Computed values

When Cs2MnP2O7 (No. 62) is calculated with r²SCAN+U and HSE06, the max. polar LO freq. is 1211 cm^-1. When NbP2S8 (No. 118) is calculated with r2SCAN, the max. polar LO freq. is 655 cm^-1. We ran r2SCAN on BeZnSi2As4 (No. 82) and found that its max. polar LO freq. is 515 cm^-1. When KAu(SO4)2 (No. 15) is calculated with r2SCAN, the max. polar LO freq. is 1349 cm^-1.